First-principles data

An In atom (neighbours O at 2.07, 2.07, 2.07, 2.18 and 2.25 Å; nearest metal Ga at 2.96 Å; 6.23 Å from the defect) at an O vacancy holding one H (charge 0; as H on metal; the missing O was bonded to 2 In and 2 Zn; nearest metals Zn at 1.7 Å, Zn at 1.7 Å, In at 2.7 Å, Ga at 3.0 Å and In at 3.2 Å) in amorphous InGaZnO<sub>4</sub> cooled from the melt at 270 K/ps was studied in LAK on r2SCAN geometries (remark: not checked against measurements; a learned potential made the glass; the structure isn't a minimum in HSE06; it may ionize in a larger cell; the isotropic part lacks core polarization; this form is never the stable one in HSE06), where its ¹¹⁵In isotropic hyperfine coupling constant equals 68.8 MHz, its smallest-magnitude principal value of the ¹¹⁵In hyperfine tensor equals 66.3 MHz, its principal value of A(¹¹⁵In) with the second-largest magnitude equals 66.9 MHz and its ¹¹⁵In A-tensor principal value (largest by absolute value) equals 73.3 MHz.